DFT results

Li2Y2I5Br3 [#8] by LDA (remark: doubtful) => hole mass (harmonic mean over directions) 1.045 m_e
AgHg2AlSe4 [#121] by r2SCAN => hole mass (harmonic mean over directions) 0.221 m_e